Task: estimate the DFT-r2SCAN result for the (001) surface of marcasite FeTe2 (Pnnm) (9.6 Å film) (remark: doubtful).
Answer: WF 4.9 eV

Q: What does DFT-PBEsol give for the (010) surface of PtPdSi2 (P21/m) (7.1 Å film) (remark: doubtful: it includes the strain energy of another functional's geometry)?
A: The E_surf is 1.6 J/m^2.